At the HSE06 with spin–orbit coupling level, hole transport in HgMg3S4 (P-43m) shows a thermoelectric power (TEP) at 300 K with doping of 1e+18 per cubic centimetre of 663 μV/K, a thermoelectric power (TEP) at 300 K with doping of 1e+19 per cubic centimetre of 466 μV/K, a thermoelectric power (TEP) at 300 K with doping of 1e+20 per cubic centimetre of 275 μV/K and a thermoelectric power (TEP) at 300 K with doping of 1e+21 per cubic centimetre of 122 μV/K. According to HSE06 with spin–orbit coupling, holes in IrN2 (P21/c) has a thermoelectric power (TEP) at 300 K with doping of 1e+18 per cubic centimetre of 488 μV/K, a thermoelectric power (TEP) at 300 K with doping of 1e+19 per cubic centimetre of 303 μV/K, a thermoelectric power (TEP) at 300 K with doping of 1e+20 per cubic centimetre of 173 μV/K and a thermoelectric power (TEP) at 300 K with doping of 1e+21 per cubic centimetre of 65 μV/K. At the r²SCAN with spin–orbit coupling level, electron transport in iridarsenite (iridium diarsenide) (remark: The undoped crystal's own electrons and holes change the coefficient by 10 μV/K or more up to 10¹⁹ per cm³ at 900 K, and the second set's often at heavier doping and lower temperature too. Those values hang on the gap, and on giving electrons and holes the same relaxation time. r2SCAN usually makes a gap too narrow. HSE06 gives these bands a gap of 1.28 eV) shows a thermoelectric power (TEP) at 300 K with doping of 1e+18 per cubic centimetre of -520 μV/K, a thermoelectric power (TEP) at 300 K with doping of 1e+19 per cubic centimetre of -324 μV/K, a thermoelectric power (TEP) at 300 K with doping of 1e+20 per cubic centimetre of -149 μV/K and a thermoelectric power (TEP) at 300 K with doping of 1e+21 per cubic centimetre of -84 μV/K. At the r²SCAN with spin–orbit coupling level, electron transport in LiCsF2 (C2/c) shows a thermoelectric power (TEP) at 300 K with doping of 1e+18 per cubic centimetre of -406 μV/K, a thermoelectric power (TEP) at 300 K with doping of 1e+19 per cubic centimetre of -215 μV/K and a thermoelectric power (TEP) at 300 K with doping of 1e+20 per cubic centimetre of -69 μV/K. According to r²SCAN with spin–orbit coupling, hole transport in ZnBa2O3 (C2/c) has a thermoelectric power (TEP) at 300 K with doping of 1e+18 per cubic centimetre of 721 μV/K, a thermoelectric power (TEP) at 300 K with doping of 1e+19 per cubic centimetre of 523 μV/K, a thermoelectric power (TEP) at 300 K with doping of 1e+20 per cubic centimetre of 325 μV/K and a thermoelectric power (TEP) at 300 K with doping of 1e+21 per cubic centimetre of 130 μV/K. At the r²SCAN with spin–orbit coupling level, electrons in SrSi7N10 (Pc) shows a thermoelectric power (TEP) at 300 K with doping of 1e+18 per cubic centimetre of -397 μV/K, a thermoelectric power (TEP) at 300 K with doping of 1e+19 per cubic centimetre of -207 μV/K, a thermoelectric power (TEP) at 300 K with doping of 1e+20 per cubic centimetre of -65 μV/K and a thermoelectric power (TEP) at 300 K with doping of 1e+21 per cubic centimetre of -29 μV/K. According to r²SCAN with spin–orbit coupling, hole transport in TaLaBa2O6 (R-3) has a thermoelectric power (TEP) at 300 K with doping of 1e+18 per cubic centimetre of 780 μV/K, a thermoelectric power (TEP) at 300 K with doping of 1e+19 per cubic centimetre of 582 μV/K, a thermoelectric power (TEP) at 300 K with doping of 1e+20 per cubic centimetre of 384 μV/K and a thermoelectric power (TEP) at 300 K with doping of 1e+21 per cubic centimetre of 190 μV/K. According to r²SCAN with spin–orbit coupling, hole transport in cubic caesium lead fluoride (Pm-3m) has a thermoelectric power (TEP) at 300 K with doping of 1e+18 per cubic centimetre of 356 μV/K, a thermoelectric power (TEP) at 300 K with doping of 1e+19 per cubic centimetre of 171 μV/K and a thermoelectric power (TEP) at 300 K with doping of 1e+20 per cubic centimetre of 51 μV/K. According to r²SCAN with spin–orbit coupling, electron transport in Y6BaSi3B6O24F2 (P3m1) has a thermoelectric power (TEP) at 300 K with doping of 1e+18 per cubic centimetre of -494 μV/K, a thermoelectric power (TEP) at 300 K with doping of 1e+19 per cubic centimetre of -299 μV/K, a thermoelectric power (TEP) at 300 K with doping of 1e+20 per cubic centimetre of -127 μV/K and a thermoelectric power (TEP) at 300 K with doping of 1e+21 per cubic centimetre of -27 μV/K. At the r²SCAN with spin–orbit coupling level, hole transport in MoY2SiO8 (I-4) (remark: The holes are so heavy that they may hop rather than move in bands, which the calculation assumes) shows a thermoelectric power (TEP) at 300 K with doping of 1e+18 per cubic centimetre of 821 μV/K, a thermoelectric power (TEP) at 300 K with doping of 1e+19 per cubic centimetre of 623 μV/K, a thermoelectric power (TEP) at 300 K with doping of 1e+20 per cubic centimetre of 425 μV/K and a thermoelectric power (TEP) at 300 K with doping of 1e+21 per cubic centimetre of 227 μV/K. At the r²SCAN with spin–orbit coupling level, electron transport in InScO3 (P6_3/mmc) shows a thermoelectric power (TEP) at 300 K with doping of 1e+18 per cubic centimetre of -347 μV/K, a thermoelectric power (TEP) at 300 K with doping of 1e+19 per cubic centimetre of -162 μV/K and a thermoelectric power (TEP) at 300 K with doping of 1e+20 per cubic centimetre of -48 μV/K. According to r²SCAN with spin–orbit coupling, electron transport in Al3Sr3N5 (P-1) has a thermoelectric power (TEP) at 300 K with doping of 1e+18 per cubic centimetre of -356 μV/K, a thermoelectric power (TEP) at 300 K with doping of 1e+19 per cubic centimetre of -171 μV/K, a thermoelectric power (TEP) at 300 K with doping of 1e+20 per cubic centimetre of -49 μV/K and a thermoelectric power (TEP) at 300 K with doping of 1e+21 per cubic centimetre of -29 μV/K.